DFT results

Interstitial H paired with F substituting for Cu in Cu (copper) (Fm3̄m) (108-site supercell, 2.40 Å apart, sharing no host neighbours, H beside 5 Cu) was studied in RPBE on rescaled r2SCAN geometries (remark: not checked against measurements), where its binding energy (positive if they attract) equals 0.236 eV.
Within HSE06+rVV10 on r2SCAN+rVV10 geometries, single Mg atom on freestanding pristine monolayer 1H-MoTe₂ (remark: the same calculation in r2SCAN+rVV10 missed its lab check) is found to have a binding energy (at its deepest site, against the free atom, positive if bound) of 0.38 eV and an energy relative to the free atom (at the transition state for passing through) of 1.36 eV.
one silver atom on an unsupported 1H-WSe₂ monolayer with two neighbouring selenium vacancies on the upper side was studied in rev-vdW-DF2 on r2SCAN+rVV10 geometries (remark: the same calculation in r2SCAN+rVV10 missed its lab check), where its binding energy (at its deepest site, against the free atom, positive if bound) equals 2.15 eV, its energy relative to the free atom (at the transition state for passing through) equals 2.11 eV, its energy relative to an adatom on the pristine sheet (at its deepest site) equals -1.57 eV and its energy relative to an adatom on the pristine sheet (at the transition state for passing through) equals 2.70 eV.
Within HSE06+rVV10 on r2SCAN+rVV10 geometries, one Re atom on a perfect, vacancy-free 1T-PtS₂ ML sheet (freestanding) (remark: the same calculation in r2SCAN+rVV10 missed its lab check; may not be converged; a second code binds it more weakly) is found to have a binding energy (at its deepest site, against the free atom, positive if bound) of 4.33 eV and an energy relative to the free atom (at the transition state for passing through) of -2.83 eV.
Within HSE06+rVV10 on r2SCAN+rVV10 geometries, one Ga atom on free-standing monolayer 1H-MoS2 with a vacancy of one Mo and three of its S neighbours (cut from the upper face) (remark: the same calculation in r2SCAN+rVV10 missed its lab check) is found to have a binding energy (at its deepest site, against the free atom, positive if bound) of 3.35 eV, an energy relative to the free atom (at the transition state for passing through) of -2.57 eV, an energy relative to an adatom on the pristine sheet (at its deepest site) of -1.85 eV and an energy relative to an adatom on the pristine sheet (at the transition state for passing through) of -1.06 eV.
Within rev-vdW-DF2, single W atom on freestanding 1H-NbS₂ monolayer with an S divacancy formed by removing the top and bottom S atoms of one column (remark: the same calculation in r2SCAN+rVV10 missed its lab check) is found to have a binding energy (at its deepest site, against the free atom, positive if bound) of 7.20 eV, an energy relative to the free atom (at the transition state for passing through) of -5.05 eV, an energy relative to bulk W (at its deepest site) of 1.54 eV, an energy relative to bulk W (at the transition state for passing through) of 3.69 eV, an energy relative to an adatom on the pristine sheet (at its deepest site) of 0.19 eV and an energy relative to an adatom on the pristine sheet (at the transition state for passing through) of 2.34 eV.
one sodium atom on an unsupported 1T-phase TiS₂ monolayer with one sulfur vacancy on the upper side was studied in r2SCAN+rVV10 (remark: this method missed its lab check), where its binding energy (at its deepest site, against the free atom, positive if bound) equals 3.02 eV, its energy relative to the free atom (at the transition state for passing through) equals 0.97 eV, its energy relative to bulk Na (at its deepest site) equals -1.88 eV, its energy relative to bulk Na (at the transition state for passing through) equals 2.10 eV, its energy relative to an adatom on the pristine sheet (at its deepest site) equals 0.04 eV and its energy relative to an adatom on the pristine sheet (at the transition state for passing through) equals 4.03 eV.
Cr/h-BN free-standing monolayer with a pentagon-heptagon grain boundary, tilt angle 21.8°, homoelemental B-B bonds (one Cr atom) was studied in rev-vdW-DF2 on r2SCAN+rVV10 geometries (remark: the same calculation in r2SCAN+rVV10 missed its lab check), where its binding energy (at its deepest site, against the free atom, positive if bound) equals 0.68 eV, its energy relative to the free atom (at the transition state for passing through) equals 1.60 eV, its energy relative to an adatom on the pristine sheet (at its deepest site) equals -0.43 eV and its energy relative to an adatom on the pristine sheet (at the transition state for passing through) equals 1.84 eV.
Within RPBE on r2SCAN+rVV10 geometries, lone Sn atom on a substrate-free pristine GaSe single layer (remark: the same calculation in r2SCAN+rVV10 missed its lab check) is found to have a binding energy (at its deepest site, against the free atom, positive if bound) of 0.41 eV.
lone platinum adatom on suspended monolayer 1H-WSe₂ with one W vacancy and its entire first Se coordination shell of six atoms also vacant was studied in RPBE on r2SCAN+rVV10 geometries (remark: the same calculation in r2SCAN+rVV10 missed its lab check; the empty opening is metastable), where its binding energy (at its deepest site, against the free atom, positive if bound) equals 6.55 eV and its energy relative to an adatom on the pristine sheet (at its deepest site) equals -4.81 eV.
lone Ni atom on a substrate-free pristine GaS single layer was studied in RPBE on r2SCAN+rVV10 geometries (remark: the same calculation in r2SCAN+rVV10 missed its lab check), where its binding energy (at its deepest site, against the free atom, positive if bound) equals 3.11 eV and its energy relative to the free atom (at the transition state for passing through) equals -1.48 eV.
Within HSE06+rVV10 on r2SCAN+rVV10 geometries, Sb adatom on porous free-standing graphene lacking one six-atom ring, the 6 dangling-bond edge atoms each capped by one H (remark: the same calculation in r2SCAN+rVV10 missed its lab check) is found to have a binding energy (at its deepest site, against the free atom, positive if bound) of 0.25 eV, an energy relative to the free atom (at the transition state for passing through) of 1.37 eV, an energy relative to an adatom on the pristine sheet (at its deepest site) of -0.06 eV and an energy relative to an adatom on the pristine sheet (at the transition state for passing through) of 1.56 eV.
Within HSE06+rVV10 on r2SCAN+rVV10 geometries, lone Sc atom on a substrate-free pristine GaS single layer (remark: the same calculation in r2SCAN+rVV10 missed its lab check; a lower state that displaces an atom of the sheet isn't counted) is found to have a binding energy (at its deepest site, against the free atom, positive if bound) of 2.27 eV.
The Si-N pair (Si on Al's site and interstitial N) in Al (Fm-3m) (108-site supercell, 1.78 Å apart, sharing no host neighbours, N beside 3 Al) was studied in RPBE on rescaled r2SCAN geometries (remark: not checked against measurements; takes r2SCAN's k-mesh correction, which is too large for this functional), where its binding energy (positive if they attract) equals -0.114 eV.
Within r2SCAN+rVV10, one Pt atom on a perfect, vacancy-free 1T-ZrS₂ ML sheet (freestanding) (remark: this method missed its lab check) is found to have a binding energy (at its deepest site, against the free atom, positive if bound) of 4.98 eV and an energy relative to bulk Pt (at its deepest site) of 1.13 eV.
Within HSE06+rVV10 on r2SCAN+rVV10 geometries, one Pb atom on free-standing monolayer 1H-WSe2 with two Se vacancies, one in each face and as close as they can be (remark: the same calculation in r2SCAN+rVV10 missed its lab check) is found to have a binding energy (at its deepest site, against the free atom, positive if bound) of 3.01 eV, an energy relative to the free atom (at the transition state for passing through) of 0.30 eV, an energy relative to an adatom on the pristine sheet (at its deepest site) of -2.06 eV and an energy relative to an adatom on the pristine sheet (at the transition state for passing through) of 1.25 eV.
single Ta atom on unsupported 1H-phase WS₂ monolayer with one substitutional O at an upper-face S site was studied in r2SCAN+rVV10 (remark: this method missed its lab check; a lower state that displaces an atom of the sheet isn't counted), where its binding energy (at its deepest site, against the free atom, positive if bound) equals 3.55 eV, its energy relative to bulk Ta (at its deepest site) equals 4.75 eV and its energy relative to an adatom on the pristine sheet (at its deepest site) equals -1.20 eV.
Within rev-vdW-DF2 on r2SCAN+rVV10 geometries, individual Bi atom on a free-standing 1H-MoSe₂ membrane with a defect cut from its upper face by removing one Mo and three Se atoms bonded to it (remark: the same calculation in r2SCAN+rVV10 missed its lab check) is found to have a binding energy (at its deepest site, against the free atom, positive if bound) of 2.76 eV, an energy relative to the free atom (at the transition state for passing through) of -1.44 eV, an energy relative to an adatom on the pristine sheet (at its deepest site) of -2.37 eV and an energy relative to an adatom on the pristine sheet (at the transition state for passing through) of -1.05 eV.
Within HSE06+rVV10 on r2SCAN+rVV10 geometries, single Sb atom on unsupported 1H-phase MoS₂ monolayer with one Mo atom removed (remark: the same calculation in r2SCAN+rVV10 missed its lab check) is found to have a binding energy (at its deepest site, against the free atom, positive if bound) of 5.62 eV, an energy relative to the free atom (at the transition state for passing through) of -2.66 eV, an energy relative to an adatom on the pristine sheet (at its deepest site) of -5.31 eV and an energy relative to an adatom on the pristine sheet (at the transition state for passing through) of -2.35 eV.
single Co atom on unsupported 1H-phase WSe₂ monolayer with one substitutional O at an upper-face Se site was studied in RPBE on r2SCAN+rVV10 geometries (remark: the same calculation in r2SCAN+rVV10 missed its lab check), where its binding energy (at its deepest site, against the free atom, positive if bound) equals 1.19 eV, its energy relative to the free atom (at the transition state for passing through) equals 0.56 eV, its energy relative to an adatom on the pristine sheet (at its deepest site) equals 0.11 eV and its energy relative to an adatom on the pristine sheet (at the transition state for passing through) equals 1.86 eV.
a single Br atom on freestanding pristine 1L h-BN was studied in HSE06-D3(BJ) on r2SCAN+rVV10 geometries (remark: barely checked against measurements), where its binding energy (at its deepest site, against the free atom, positive if bound) equals 0.43 eV and its energy relative to ½ Br2 (at its deepest site) equals 0.72 eV.
one Mg atom on free-standing monolayer h-BN with a 21.8° tilt boundary of pentagons and heptagons, with B-B bonds was studied in rev-vdW-DF2 on r2SCAN+rVV10 geometries (remark: the same calculation in r2SCAN+rVV10 missed its lab check), where its binding energy (at its deepest site, against the free atom, positive if bound) equals 0.24 eV, its energy relative to the free atom (at the transition state for passing through) equals 4.59 eV, its energy relative to an adatom on the pristine sheet (at its deepest site) equals -0.09 eV and its energy relative to an adatom on the pristine sheet (at the transition state for passing through) equals 4.74 eV.
Within HSE06+rVV10 on r2SCAN+rVV10 geometries, single Al atom on freestanding 1H-MoSe₂ monolayer with an Se divacancy formed by removing the top and bottom Se atoms of one column (remark: the same calculation in r2SCAN+rVV10 missed its lab check) is found to have a binding energy (at its deepest site, against the free atom, positive if bound) of 2.95 eV, an energy relative to the free atom (at the transition state for passing through) of -1.45 eV, an energy relative to an adatom on the pristine sheet (at its deepest site) of -1.46 eV and an energy relative to an adatom on the pristine sheet (at the transition state for passing through) of 0.03 eV.
Sn/h-BN free-standing monolayer with a pentagon-heptagon grain boundary, tilt angle 21.8°, homoelemental N-N bonds (one Sn atom) was studied in RPBE on r2SCAN+rVV10 geometries (remark: the same calculation in r2SCAN+rVV10 missed its lab check), where its binding energy (at its deepest site, against the free atom, positive if bound) equals 1.62 eV, its energy relative to the free atom (at the transition state for passing through) equals 2.31 eV, its energy relative to an adatom on the pristine sheet (at its deepest site) equals -1.58 eV and its energy relative to an adatom on the pristine sheet (at the transition state for passing through) equals 2.36 eV.